| compound | space group | theory | softest optical mode frequency at q = 0 (negative if unstable) [cm⁻¹] |
|---|---|---|---|
| Ba$_2$NiB$_2$O$_6$ | #12 | DFT (PBEsol) | 60.78 |
| SrPb$_2$Te$_3$ (strontium lead telluride) | #164 | MACE-MPA-0 (machine-learned potential) | 40.36 |
| Fe6PdNi5 | Cmmm | EAM (force field) | 122.3 |
| InAl$_2$P$_2$As | #8 | DFT (PBEsol) | 77.43 |
| SrPtGa3 | I4mm | DFT (PBEsol) | 72.77 |
| intermetallic In$_3$SnBi | #11 | DFT (PBEsol) | 22.30 |
| intermetallic V$_2$Fe$_3$Al | #123 | DFT (PBEsol) | 147.9 |
| BaCa$_3$Ge$_2$ (barium calcium germanide) | #26 | DFT (PBEsol) | 57.27 |
| TaNiSi (tantalum nickel silicide) | #166 | DFT (PBEsol) | 81.04 |
| intermetallic Zr$_2$Co$_2$Cu | #127 | PET-OMat-S (machine-learned potential) | 45.78 |
| intermetallic LaRhAgGa$_2$ | #129 | DFT (PBEsol) | 45.49 |
| Co4Ga3Ge | P4/mmm | PET-OMat-S (machine-learned potential) | 72.89 |
| LaNiGe (lanthanum nickel germanide) | #194 | PET-OMat-S (machine-learned potential) | 70.66 |
| intermetallic Co$_2$Pt$_3$Ni | #164 | DFT (PBEsol) | 69.96 |
| Hf3WC4 | C2/m | PET-OMAD-S (machine-learned potential) | 106.4 |
| Sc4Pd2AgIn | R-3m | SevenNet-l3i5 (machine-learned potential) | -36.19 |